Calculated properties

At the PET-OMat-S (machine-learned potential) level, PbCdAg₁₂Mg₁₀ in C2/m, No. 12 shows a bulk modulus of 60 GPa.